We ran PBE+rVV10L on CdZnPt2F12 (cadmium zinc platinum fluoride) [P-1] (-1.5% (001) biaxial strain) (remark: doubtful) and found that its hole mass (harmonic mean over directions) is 3.394 m_e.

When BInSb2 [P-4m2] is calculated with DFT (PBEsol), the density is 6.029 g/cm³, the mean distance to the nearest neighbour is 2.466 Å, the lattice constant a is 4.062 Å, the lattice constant c is 6.162 Å and the mean distance from the B site to its 4 nearest neighbours is 2.370 Å.

We ran r2SCAN+rVV10 on Pb3HfTi2O9 (lead hafnium titanium oxide) [Cmmm] (under 8 GPa) and found that its calculated smallest direct gap is 2.460 eV.

When ideal β-cristobalite GeO2 is calculated with optB88-vdW (remark: doubtful), the hole mass (harmonic mean over directions) is 1.840 m_e.